Calculated properties

compound; case; functional; remark; bulk energy of the parent phase with respect to monoclinic P21/c bulk [meV per cation]
unsupported (100) nanosheet comprising 8 cationic layers of t-Hf0.5Zr0.5O2 (P42/nmc); Miller indices referred to a 3.6 × 3.6 × 5.2 Å cell, alternating Hf and Zr planes, 1 O each replaced by 2 F per surface per 37 Å² cell; LDA on r2SCAN+rVV10 geometries; not checked against measurements; 84.5
a free-standing (110) film of 7 cation layers cut from tetragonal (P42/nmc) HfO2; indexed on a 3.6 × 3.6 × 5.2 Å cell, bare, held to its symmetry; r2SCAN on r2SCAN+rVV10 geometries; not checked against measurements; 147.5
unsupported (100) nanosheet comprising 10 cationic layers of t-ZrO2 (P42/nmc); indices defined for lattice constants 3.6, 3.6, 5.2 Å, nothing adsorbed; LDA on r2SCAN+rVV10 geometries; not checked against measurements; 54.7